{"compound": "CaLaO3F", "space_group": "#8", "method": "DFT-HSE06", "Raman scattering efficiency of the strongest peak above 50 cm⁻¹ (HSE06) [10⁻⁹ per cm and steradian]": 62.3, "HSE06-calculated total Raman efficiency S_tot for shifts above 50 cm⁻¹ without LO lines [10⁻⁹ per cm and steradian]": 222.8, "fraction of the total integrated Raman intensity in the strongest peak (HSE06) [%]": 28, "maximum phonon frequency ω_max at Γ (HSE06, no NAC) [1/cm]": 952}
{"compound": "VLaSrO5", "space_group": "#14", "method": "DFT-HSE06", "Raman scattering efficiency of the strongest peak above 50 cm⁻¹ (HSE06) [10⁻⁹ per cm and steradian]": 83.4, "HSE06-calculated total Raman efficiency S_tot for shifts above 50 cm⁻¹ without LO lines [10⁻⁹ per cm and steradian]": 599.4, "fraction of the total integrated Raman intensity in the strongest peak (HSE06) [%]": 14, "maximum phonon frequency ω_max at Γ (HSE06, no NAC) [1/cm]": 958}
{"compound": "SnInSe3", "space_group": "#148", "method": "HSE06+D3", "Raman scattering efficiency of the strongest peak above 50 cm⁻¹ (HSE06) [10⁻⁹ per cm and steradian]": 7737.8, "HSE06-calculated total Raman efficiency S_tot for shifts above 50 cm⁻¹ without LO lines [10⁻⁹ per cm and steradian]": 20727.0, "fraction of the total integrated Raman intensity in the strongest peak (HSE06) [%]": 37, "maximum phonon frequency ω_max at Γ (HSE06, no NAC) [1/cm]": 250}